Computed values

| Formula | Symmetry | Method | ΔHf [eV atom⁻¹] | lab value |
|---|---|---|---|---|
| hexagonal lithium peroxide | P6_3/mmc, hexagonal | HSE06 | -1.43 | formation enthalpy = -151.7 kcal/mol (298 K) |